* CrNi3 (Pmmm), +0.5% biaxial strain in the (001) plane: TASK total magnetic moment per atom 0.91 μB/atom